Simulation summary

According to SevenNet-l3i5 (machine-learned potential), Zr₄C₃N [R3̄m] has an average volume per atom of 13.0 Å3/atom.
According to SevenNet-0 (machine-learned potential), GaAlO3 [R3c] has an average volume per atom of 9.4 Å3/atom.
At the PET-OMAD-S (machine-learned potential) level, Ga3P2Bi [I-4m2] shows a ΔEf of -0.17 eV atom⁻¹.
At the bond-order (force field) level, zinc-blende GaAs (+1.5% equibiaxial strain in (001)) shows a strain energy per atom of 3.842 meV/atom and an average of the two in-plane principal stresses (tension taken as positive) of 1.784 GPa.
At the rSCAN level, SnSiGe₂ [P4̄m2] shows an average volume per atom of 24.9 Å3/atom.
According to PET-OMat-S (machine-learned potential), AlGa₂YN₄ [P4̄2m] has a bulk modulus B of 147 GPa.
According to MACE-MPA-0 (machine-learned potential), hexagonal close-packed Mo has an energy relative to the face-centred cubic (fcc) structure of 10.49 meV/atom.
At the GGA-PBE level, CuCa₂SbO₄ [P4/mmm] (at 15 gigapascals) shows an average DOS within approximately ±0.2 eV of the Fermi level of 0.183 states/eV per atom.